Task: estimate the VASP (PBEsol, Makov-Payne) result for threefold-coordinated N adjacent to Nb in 5 nm HfO2 on 4.4 nm SiO2.
Answer: MW 1.96 V, log₁₀(t_ret/s) 8.95 and log10 erase time (s) -5.32